Calculated properties

Bi$_6$WO$_{12}$ (space group R$\bar{3}$), temperature: 900, bands: hse06, carriers: electrons, doping: 19; AMSET without the carriers' screening of phonons (r²SCAN's bands fitted to HSE06's, with spin-orbit coupling); mobility of electrons at 900 K by AMSET: 2 cm²/(V s); mobility of electrons at 900 K by AMSET along the second-best axis: 2 cm²/(V s); share of polar phonons in the pure crystal's scattering of electrons at 900 K: 99 %; rate at which polar phonons scatter electrons in the pure crystal at 900 K: 491.8 per ps; mobility with 10¹⁹ electrons per cm³ at 900 K by AMSET: 2 cm²/(V s); conductivity with 10¹⁹ electrons per cm³ at 900 K by AMSET: 4 S/cm
Bi$_2$In$_4$S$_9$ (space group P2$_1$/m); AMSET without the carriers' screening of phonons (r²SCAN's bands fitted to HSE06's, with spin-orbit coupling); mobility of electrons at 900 K by AMSET: 2 cm²/(V s); peak power factor with electrons at 900 K by AMSET: 2.5 μW/(cm K²); Seebeck coefficient with 10¹⁹ electrons per cm³ at 900 K by AMSET: -446 μV/K; peak figure of merit with electrons at 900 K for an assumed lattice: 0.21; mobility of electrons at 900 K by AMSET along the second-best axis: 1 cm²/(V s); rate at which polar phonons scatter electrons in the pure crystal at 900 K: 570.3 per ps
Ba3(AsO4)2 (space group R-3m), temperature: 900, bands: hse06, carriers: electrons, doping: 19; AMSET without the carriers' screening of phonons (r²SCAN's bands fitted to HSE06's, with spin-orbit coupling); mobility of electrons at 900 K by AMSET: 4 cm²/(V s); mobility of electrons at 900 K by AMSET along the second-best axis: 4 cm²/(V s); share of polar phonons in the pure crystal's scattering of electrons at 900 K: 99 %; rate at which polar phonons scatter electrons in the pure crystal at 900 K: 949.7 per ps; mobility with 10¹⁹ electrons per cm³ at 900 K by AMSET: 4 cm²/(V s); conductivity with 10¹⁹ electrons per cm³ at 900 K by AMSET: 6 S/cm
Pd$_3$SnO$_8$ (space group P2); AMSET without the carriers' screening of phonons (r²SCAN's bands fitted to HSE06's, with spin-orbit coupling); mobility of electrons at 900 K by AMSET: 11 cm²/(V s); peak power factor with electrons at 900 K by AMSET: 21.4 μW/(cm K²); Seebeck coefficient with 10¹⁹ electrons per cm³ at 900 K by AMSET: -500 μV/K; peak figure of merit with electrons at 900 K for an assumed lattice: 1.14; mobility of electrons at 900 K by AMSET along the second-best axis: 12 cm²/(V s); rate at which polar phonons scatter electrons in the pure crystal at 900 K: 90.3 per ps
NaCu$_3$HfSe$_4$ (space group P$\bar{4}$3m), temperature: 900, bands: hse06, carriers: electrons, doping: 19; AMSET without the carriers' screening of phonons (r²SCAN's bands fitted to HSE06's, with spin-orbit coupling); mobility of electrons at 900 K by AMSET: 28 cm²/(V s); mobility of electrons at 900 K by AMSET along the second-best axis: 28 cm²/(V s); share of polar phonons in the pure crystal's scattering of electrons at 900 K: 92 %; rate at which polar phonons scatter electrons in the pure crystal at 900 K: 134.6 per ps; mobility with 10¹⁹ electrons per cm³ at 900 K by AMSET: 23 cm²/(V s); conductivity with 10¹⁹ electrons per cm³ at 900 K by AMSET: 37 S/cm
MgCd$_3$Te$_8$ (space group R$\bar{3}$), temperature: 900, bands: hse06, carriers: electrons, doping: 19; AMSET without the carriers' screening of phonons (r²SCAN's bands fitted to HSE06's, with spin-orbit coupling); mobility of electrons at 900 K by AMSET: 12 cm²/(V s); mobility of electrons at 900 K by AMSET along the second-best axis: 11 cm²/(V s); share of polar phonons in the pure crystal's scattering of electrons at 900 K: 95 %; rate at which polar phonons scatter electrons in the pure crystal at 900 K: 207.6 per ps; mobility with 10¹⁹ electrons per cm³ at 900 K by AMSET: 11 cm²/(V s); conductivity with 10¹⁹ electrons per cm³ at 900 K by AMSET: 18 S/cm
TlCuO (space group I4/m); AMSET without the carriers' screening of phonons (r²SCAN's bands fitted to HSE06's, with spin-orbit coupling); mobility of electrons at 900 K by AMSET: 20 cm²/(V s); peak power factor with electrons at 900 K by AMSET: 5.9 μW/(cm K²); Seebeck coefficient with 10¹⁹ electrons per cm³ at 900 K by AMSET: -319 μV/K; peak figure of merit with electrons at 900 K for an assumed lattice: 0.38; mobility of electrons at 900 K by AMSET along the second-best axis: 25 cm²/(V s); rate at which polar phonons scatter electrons in the pure crystal at 900 K: 249.1 per ps
La$_2$MoO$_6$ (space group I4$_1$/acd); AMSET without the carriers' screening of phonons (r²SCAN's bands fitted to HSE06's, with spin-orbit coupling); mobility of electrons at 900 K by AMSET: 0.0 cm²/(V s); peak power factor with electrons at 900 K by AMSET: 1.0 μW/(cm K²); Seebeck coefficient with 10¹⁹ electrons per cm³ at 900 K by AMSET: -552 μV/K; peak figure of merit with electrons at 900 K for an assumed lattice: 0.08; mobility of electrons at 900 K by AMSET along the second-best axis: 0.0 cm²/(V s); rate at which polar phonons scatter electrons in the pure crystal at 900 K: 1085.3 per ps
Zn$_3$As$_2$Se$_6$ (space group I$\bar{4}$3m), temperature: 900, bands: hse06, carriers: electrons, doping: 19; AMSET without the carriers' screening of phonons (r²SCAN's bands fitted to HSE06's, with spin-orbit coupling); mobility of electrons at 900 K by AMSET: 6 cm²/(V s); mobility of electrons at 900 K by AMSET along the second-best axis: 6 cm²/(V s); share of polar phonons in the pure crystal's scattering of electrons at 900 K: 92 %; rate at which polar phonons scatter electrons in the pure crystal at 900 K: 237.3 per ps; mobility with 10¹⁹ electrons per cm³ at 900 K by AMSET: 5 cm²/(V s); conductivity with 10¹⁹ electrons per cm³ at 900 K by AMSET: 8 S/cm
RbCuHfS3 (space group Cmcm), temperature: 900, bands: hse06, carriers: electrons, doping: 19; AMSET without the carriers' screening of phonons (r²SCAN's bands fitted to HSE06's, with spin-orbit coupling); mobility of electrons at 900 K by AMSET: 3 cm²/(V s); mobility of electrons at 900 K by AMSET along the second-best axis: 0.0 cm²/(V s); share of polar phonons in the pure crystal's scattering of electrons at 900 K: 98 %; rate at which polar phonons scatter electrons in the pure crystal at 900 K: 848.8 per ps; mobility with 10¹⁹ electrons per cm³ at 900 K by AMSET: 3 cm²/(V s); conductivity with 10¹⁹ electrons per cm³ at 900 K by AMSET: 4 S/cm
sulvanite-type Cu$_3$TaTe$_4$, temperature: 900, bands: hse06, carriers: electrons, doping: 19; AMSET without the carriers' screening of phonons (r²SCAN's bands fitted to HSE06's, with spin-orbit coupling); mobility of electrons at 900 K by AMSET: 29 cm²/(V s); mobility of electrons at 900 K by AMSET along the second-best axis: 29 cm²/(V s); share of polar phonons in the pure crystal's scattering of electrons at 900 K: 74 %; rate at which polar phonons scatter electrons in the pure crystal at 900 K: 30.6 per ps; mobility with 10¹⁹ electrons per cm³ at 900 K by AMSET: 19 cm²/(V s); conductivity with 10¹⁹ electrons per cm³ at 900 K by AMSET: 31 S/cm
Mg$_3$ZnO$_4$ (space group Pm$\bar{3}$m); AMSET without the carriers' screening of phonons (r²SCAN's bands fitted to HSE06's, with spin-orbit coupling); mobility of electrons at 900 K by AMSET: 15 cm²/(V s); peak power factor with electrons at 900 K by AMSET: 2.2 μW/(cm K²); Seebeck coefficient with 10¹⁹ electrons per cm³ at 900 K by AMSET: -260 μV/K; peak figure of merit with electrons at 900 K for an assumed lattice: 0.16; mobility of electrons at 900 K by AMSET along the second-best axis: 15 cm²/(V s); rate at which polar phonons scatter electrons in the pure crystal at 900 K: 357.1 per ps
LuCuZnAsP (space group P3m1), temperature: 900, bands: hse06, carriers: electrons, doping: 19; AMSET without the carriers' screening of phonons (r²SCAN's bands fitted to HSE06's, with spin-orbit coupling); mobility of electrons at 900 K by AMSET: 30 cm²/(V s); mobility of electrons at 900 K by AMSET along the second-best axis: 35 cm²/(V s); share of polar phonons in the pure crystal's scattering of electrons at 900 K: 86 %; rate at which polar phonons scatter electrons in the pure crystal at 900 K: 107.5 per ps; mobility with 10¹⁹ electrons per cm³ at 900 K by AMSET: 29 cm²/(V s); conductivity with 10¹⁹ electrons per cm³ at 900 K by AMSET: 61 S/cm
La6TeO12 (space group R-3), temperature: 900, bands: hse06, carriers: electrons, doping: 19; AMSET without the carriers' screening of phonons (r²SCAN's bands fitted to HSE06's, with spin-orbit coupling); mobility of electrons at 900 K by AMSET: 1 cm²/(V s); mobility of electrons at 900 K by AMSET along the second-best axis: 2 cm²/(V s); share of polar phonons in the pure crystal's scattering of electrons at 900 K: 99 %; rate at which polar phonons scatter electrons in the pure crystal at 900 K: 887.7 per ps; mobility with 10¹⁹ electrons per cm³ at 900 K by AMSET: 1 cm²/(V s); conductivity with 10¹⁹ electrons per cm³ at 900 K by AMSET: 2 S/cm
La$_6$MoO$_{12}$ (space group R$\bar{3}$); AMSET without the carriers' screening of phonons (r²SCAN's bands fitted to HSE06's, with spin-orbit coupling); mobility of electrons at 900 K by AMSET: 0.0 cm²/(V s); peak power factor with electrons at 900 K by AMSET: 0.3 μW/(cm K²); Seebeck coefficient with 10¹⁹ electrons per cm³ at 900 K by AMSET: -606 μV/K; peak figure of merit with electrons at 900 K for an assumed lattice: 0.03; mobility of electrons at 900 K by AMSET along the second-best axis: 0.0 cm²/(V s); rate at which polar phonons scatter electrons in the pure crystal at 900 K: 276.1 per ps
scheelite-type PbWO$_4$, temperature: 900, bands: hse06, carriers: electrons, doping: 19; AMSET without the carriers' screening of phonons (r²SCAN's bands fitted to HSE06's, with spin-orbit coupling); mobility of electrons at 900 K by AMSET: 1 cm²/(V s); mobility of electrons at 900 K by AMSET along the second-best axis: 2 cm²/(V s); share of polar phonons in the pure crystal's scattering of electrons at 900 K: 100 %; rate at which polar phonons scatter electrons in the pure crystal at 900 K: 1038.2 per ps; mobility with 10¹⁹ electrons per cm³ at 900 K by AMSET: 1 cm²/(V s); conductivity with 10¹⁹ electrons per cm³ at 900 K by AMSET: 2 S/cm
In$_{16}$O$_{17}$ (space group Amm2); AMSET without the carriers' screening of phonons (r²SCAN's bands fitted to HSE06's, with spin-orbit coupling); mobility of electrons at 900 K by AMSET: 16 cm²/(V s); peak power factor with electrons at 900 K by AMSET: 1.6 μW/(cm K²); Seebeck coefficient with 10¹⁹ electrons per cm³ at 900 K by AMSET: -243 μV/K; peak figure of merit with electrons at 900 K for an assumed lattice: 0.13; mobility of electrons at 900 K by AMSET along the second-best axis: 18 cm²/(V s); rate at which polar phonons scatter electrons in the pure crystal at 900 K: 230.9 per ps
BaCu$_2$O$_2$ (space group I4$_1$/amd), temperature: 900, bands: hse06, carriers: electrons, doping: 19; AMSET without the carriers' screening of phonons (r²SCAN's bands fitted to HSE06's, with spin-orbit coupling); mobility of electrons at 900 K by AMSET: 8 cm²/(V s); mobility of electrons at 900 K by AMSET along the second-best axis: 10 cm²/(V s); share of polar phonons in the pure crystal's scattering of electrons at 900 K: 99 %; rate at which polar phonons scatter electrons in the pure crystal at 900 K: 510.5 per ps; mobility with 10¹⁹ electrons per cm³ at 900 K by AMSET: 8 cm²/(V s); conductivity with 10¹⁹ electrons per cm³ at 900 K by AMSET: 13 S/cm
AgCuB$_2$Se$_4$ (space group P222$_1$), temperature: 900, bands: hse06, carriers: electrons, doping: 19; AMSET without the carriers' screening of phonons (r²SCAN's bands fitted to HSE06's, with spin-orbit coupling); mobility of electrons at 900 K by AMSET: 42 cm²/(V s); mobility of electrons at 900 K by AMSET along the second-best axis: 46 cm²/(V s); share of polar phonons in the pure crystal's scattering of electrons at 900 K: 93 %; rate at which polar phonons scatter electrons in the pure crystal at 900 K: 78.8 per ps; mobility with 10¹⁹ electrons per cm³ at 900 K by AMSET: 34 cm²/(V s); conductivity with 10¹⁹ electrons per cm³ at 900 K by AMSET: 55 S/cm
MgPo (space group P6$_3$/mmc), temperature: 900, bands: hse06, carriers: electrons, doping: 19; AMSET without the carriers' screening of phonons (r²SCAN's bands fitted to HSE06's, with spin-orbit coupling); mobility of electrons at 900 K by AMSET: 46 cm²/(V s); mobility of electrons at 900 K by AMSET along the second-best axis: 44 cm²/(V s); share of polar phonons in the pure crystal's scattering of electrons at 900 K: 98 %; rate at which polar phonons scatter electrons in the pure crystal at 900 K: 169.6 per ps; mobility with 10¹⁹ electrons per cm³ at 900 K by AMSET: 45 cm²/(V s); conductivity with 10¹⁹ electrons per cm³ at 900 K by AMSET: 224 S/cm
CdTe$_2$ (space group Pa$\bar{3}$), temperature: 900, bands: hse06, carriers: electrons, doping: 19; AMSET without the carriers' screening of phonons (r²SCAN's bands fitted to HSE06's, with spin-orbit coupling); mobility of electrons at 900 K by AMSET: 13 cm²/(V s); mobility of electrons at 900 K by AMSET along the second-best axis: 13 cm²/(V s); share of polar phonons in the pure crystal's scattering of electrons at 900 K: 91 %; rate at which polar phonons scatter electrons in the pure crystal at 900 K: 194.6 per ps; mobility with 10¹⁹ electrons per cm³ at 900 K by AMSET: 12 cm²/(V s); conductivity with 10¹⁹ electrons per cm³ at 900 K by AMSET: 19 S/cm
RbBaYWO$_6$ (space group P4$_2$/mmc); AMSET without the carriers' screening of phonons (r²SCAN's bands fitted to HSE06's, with spin-orbit coupling); mobility of electrons at 900 K by AMSET: 3 cm²/(V s); peak power factor with electrons at 900 K by AMSET: 8.4 μW/(cm K²); Seebeck coefficient with 10¹⁹ electrons per cm³ at 900 K by AMSET: -515 μV/K; peak figure of merit with electrons at 900 K for an assumed lattice: 0.54; mobility of electrons at 900 K by AMSET along the second-best axis: 3 cm²/(V s); rate at which polar phonons scatter electrons in the pure crystal at 900 K: 721.4 per ps
Se$_2$S (space group P2$_1$/c), temperature: 900, bands: hse06, carriers: electrons, doping: 19; AMSET without the carriers' screening of phonons (r²SCAN's bands fitted to HSE06's, with spin-orbit coupling); mobility of electrons at 900 K by AMSET: 6 cm²/(V s); mobility of electrons at 900 K by AMSET along the second-best axis: 3 cm²/(V s); share of polar phonons in the pure crystal's scattering of electrons at 900 K: 66 %; rate at which polar phonons scatter electrons in the pure crystal at 900 K: 172.0 per ps; mobility with 10¹⁹ electrons per cm³ at 900 K by AMSET: 5 cm²/(V s); conductivity with 10¹⁹ electrons per cm³ at 900 K by AMSET: 8 S/cm
Cu$_4$CdZnO$_8$ (space group P2/c); AMSET without the carriers' screening of phonons (r²SCAN's bands fitted to HSE06's, with spin-orbit coupling); mobility of electrons at 900 K by AMSET: 2 cm²/(V s); peak power factor with electrons at 900 K by AMSET: 6.2 μW/(cm K²); Seebeck coefficient with 10¹⁹ electrons per cm³ at 900 K by AMSET: -517 μV/K; peak figure of merit with electrons at 900 K for an assumed lattice: 0.44; mobility of electrons at 900 K by AMSET along the second-best axis: 3 cm²/(V s); rate at which polar phonons scatter electrons in the pure crystal at 900 K: 385.4 per ps